| Formula | Symmetry | System | Theory | Remark | ⁷³Ge quadrupolar coupling constant [MHz] | N↑ − N↓ in the atom's Voronoi cell [electrons] |
|---|---|---|---|---|---|---|
| rutile GeO2 | P42/mnm | As_Ge defect, charge 0, spin 1/2, about D2h symmetry, nucleus: Ge with 6 O at 1.88 to 1.91 Å, 3.45 Å from the atom with the most spin, mean of 4 alike | r2SCAN on HSE06 geometries | this charge is never the stable one | 15.8 | 0.006 |